| formula | space group | case | functional | electrons' deformation potential [eV] |
|---|---|---|---|---|
| SrPb4Se5 | R-3m, rhombohedral | - | strained cells' levels (r2SCAN, without spin-orbit coupling) | 3.5 |
| Li3Hf2Zr2Ni4In3Pb | Cm, monoclinic | temperature: 300, bands: hse06, carriers: electrons, doping: 19 | strained cells' levels (r2SCAN, without spin-orbit coupling) | 0.2 |
| AgScTe2 | P3m1, trigonal | temperature: 900, bands: hse06, carriers: electrons, doping: 19 | strained cells' levels (r2SCAN, without spin-orbit coupling) | 1.4 |
| KSnSb | P63mc, hexagonal | temperature: 600, bands: hse06, carriers: electrons, doping: 19 | strained cells' levels (r2SCAN, without spin-orbit coupling) | 2.3 |
| LuSc5Au6Sb8 | I-4, tetragonal | temperature: 600, bands: hse06, carriers: electrons, doping: 19 | strained cells' levels (r2SCAN, without spin-orbit coupling) | 1.0 |
| BaCu2SiTe4 | P3121 | temperature: 600, bands: hse06, carriers: electrons, doping: 19 | strained cells' levels (r2SCAN, without spin-orbit coupling) | 1.9 |
| ZnSb2O4 | P42/mbc, tetragonal | temperature: 900, bands: hse06, carriers: electrons, doping: 19 | strained cells' levels (r2SCAN, without spin-orbit coupling) | 3.0 |
| Sr4BiAsO | I4mm | - | strained cells' levels (r2SCAN, without spin-orbit coupling) | 2.8 |